Computed values

Calculations on the (0001) GaZn8Au6 surface (R-3) (10.7 Å thin film) with PET-OMAD-S (machine-learned potential) yield a surface energy per unit area of 1.04 J/m^2.
Calculations on the (010) surface of Mg2C3 (C2/m) (7.0 Å film) with LDA (remark: doubtful: it includes the strain energy of another functional's geometry) yield a surface energy per unit area of 0.90 J/m^2.
With PET-OMat-S (machine-learned potential), we obtain for the (11-20) surface of YCuP (P-6m2) (9.7 Å film) a surface energy per unit area of 1.44 J/m^2.
Calculations on the (110) NbTi2Mg surface (P4/mmm) (9.3 Å thin film) with r2SCAN+SOC yield a surface energy per unit area of 1.80 J/m^2.
With PET-OMAD-S (machine-learned potential), we obtain for the (100) surface of Nb3Al8 (C2/m) (4.6 Å film) a surface energy per unit area of 1.99 J/m^2.
Calculations on the (010) ZrCu2Na2S4 surface (C2/m) (7.4 Å thin film) with GGA-PBEsol yield a surface energy per unit area of 0.72 J/m^2.
Calculations on the (110) Ni5Sc4Sr surface (P4/mmm) (6.8 Å thin film) with HSE12 (remark: doubtful: it includes the strain energy of another functional's geometry) yield a surface energy per unit area of 1.11 J/m^2.
Calculations on the (110) surface of ThNiSi (I41md) (5.7 Å film) with r2SCAN+rVV10 yield a surface energy per unit area of 1.82 J/m^2.
With HSE, we obtain for the (110) MnLiF4 surface (P21/c) (8.5 Å thin film) a surface energy per unit area of 0.65 J/m^2.
Calculations on the (100) ordered Cd0.6Zn0.4S surface (C2) (4.5 Å thin film) with LDA (remark: doubtful: it includes the strain energy of another functional's geometry) yield a surface energy per unit area of 0.82 J/m^2.
With HSE, we obtain for the (101) AgTaHf surface (P4/nmm) (12.8 Å thin film) (remark: doubtful: it includes the strain energy of another functional's geometry) a surface energy per unit area of 2.04 J/m^2.
With HSE, we obtain for the (11-20) Ni3Pt surface (R-3m) (6.5 Å thin film) (remark: doubtful: it includes the strain energy of another functional's geometry) a surface energy per unit area of 1.74 J/m^2.
With HSE, we obtain for the (10-10) Sn6AuNi surface (R-3) (5.5 Å thin film) (remark: doubtful: it includes the strain energy of another functional's geometry) a surface energy per unit area of 0.42 J/m^2.
Calculations on the (010) Sn2Au3Mg8 surface (Cmmm) (13.7 Å thin film) with TM (remark: doubtful: it includes the strain energy of another functional's geometry) yield a surface energy per unit area of 0.94 J/m^2.
With PET-OMat-S (machine-learned potential), we obtain for the (100) surface of NbPt (Pmma) (9.2 Å film) a surface energy per unit area of 1.90 J/m^2.
Calculations on the (100) SnGa2Ca surface (Pnma) (10.7 Å thin film) with r²SCAN yield a surface energy per unit area of 0.65 J/m^2.
Calculations on the (001) ZnAu surface (P213) (7.5 Å thin film) with GGA-PBEsol yield a surface energy per unit area of 0.94 J/m^2.
With HSE, we obtain for the (010) surface of CaBi2O4 (Fdd2) (8.9 Å film) (remark: doubtful: it includes the strain energy of another functional's geometry) a surface energy per unit area of 0.36 J/m^2.
Calculations on the (111) Rh3Cr surface (Pm-3m) (4.3 Å thin film) with SevenNet-l3i5 (machine-learned potential) yield a surface energy per unit area of 1.40 J/m^2.
With TM, we obtain for the (001) surface of tetragonal Na3SbS4 (P-421c) (10.8 Å film) (remark: doubtful: it includes the strain energy of another functional's geometry) a surface energy per unit area of 0.36 J/m^2.
With GGA-PBEsol, we obtain for the (10-10) surface of Ir7Rh2 (P-31m) (8.1 Å film) a surface energy per unit area of 3.16 J/m^2.
Calculations on the (100) Ti2HfC3 surface (I4/mmm) (9.4 Å thin film) with BEEF-vdW (remark: doubtful: it includes the strain energy of another functional's geometry) yield a surface energy per unit area of 3.46 J/m^2.
With GGA-PBEsol, we obtain for the (100) Ag3Au4Pd surface (I4/mmm) (4.0 Å thin film) a surface energy per unit area of 1.29 J/m^2.
With SevenNet-l3i5 (machine-learned potential), we obtain for the (110) AlOs surface (Pm-3m) (12.7 Å thin film) a surface energy per unit area of 2.25 J/m^2.
Calculations on the (001) surface of Pd5Al2 (C2/c) (10.7 Å film) with r²SCAN yield a surface energy per unit area of 1.69 J/m^2.
With EAM (force field), we obtain for the (110) surface of Ag4Cu (P4/mmm) (8.1 Å film) a surface energy per unit area of 0.97 J/m^2.
Calculations on the (001) CrMo4W4 surface (Fmmm) (13.2 Å thin film) with PET-OMat-S (machine-learned potential) yield a surface energy per unit area of 2.92 J/m^2.
Calculations on the (110) surface of Sc5Pt4Zn (P4/mmm) (9.4 Å film) with optB88-vdW (remark: doubtful: it includes the strain energy of another functional's geometry) yield a surface energy per unit area of 1.54 J/m^2.
With WC, we obtain for the (0001) Bi3Au3Ba surface (P63/m) (7.2 Å thin film) (remark: doubtful: it includes the strain energy of another functional's geometry) a surface energy per unit area of 0.59 J/m^2.
With HSE, we obtain for the (100) Al2Cu5Si surface (I4/mmm) (9.4 Å thin film) (remark: doubtful: it includes the strain energy of another functional's geometry) a surface energy per unit area of 1.29 J/m^2.
Calculations on the (110) ZnCuLa4 surface (P4/mmm) (7.9 Å thin film) with GGA-PBEsol yield a surface energy per unit area of 0.88 J/m^2.
Calculations on the (10-10) surface of Sc3RhNi2Sn3 (P-62m) (18.8 Å film) with r2SCAN+rVV10 yield a surface energy per unit area of 1.83 J/m^2.